First-principles data

DFT (PBEsol) predicts that the lithium rhodium lead silicide Li₄Rh₄PbSi₃ (space group I4mm, no. 107) (remark: without LO-TO splitting) has a highest optical phonon frequency at Γ of 438 1/cm. r2SCAN+rVV10 gives MoWOF8 (space group Cm) a magnetization M of 0.18 μ_B/atom. PET-OMAD-S (machine-learned potential) predicts that WTiGeSi₃ (space group P4/mmm, no. 123) has a cell volume per atom of 14.0 Å3/atom. MACE-MPA-0+D3(BJ) (machine-learned potential) gives the indium gallium aluminum phosphide InGaAl₂P₄ (space group Cm, no. 8) (biaxial ε_∥ = -3%, (001) plane) a cell volume per atom of 20.9 Å3/atom. r2SCAN meta-GGA predicts that the scandium indium aluminum nitride Sc₂InAlN₄ (space group Cm, no. 8) has a harmonic mean of the directional hole effective masses of 0.571 m₀. mBEEF gives K₂Li₂SeTe (space group P4mm, no. 99) (ε_[110] = -2.4%, uniaxial) a ΔE vs. the undeformed cell of 2.931 meV per atom and an axial stress under uniaxial loading (tensile positive) of -1.395 GPa. TASK predicts that Ga₂Si₄O₁₁ (space group P1̄, no. 2) has a CBM effective mass of 0.59 m₀. HSE06 hybrid DFT gives K₃AgC₄N₄ (space group R3c, no. 161) a computed direct band gap of 5.992 eV.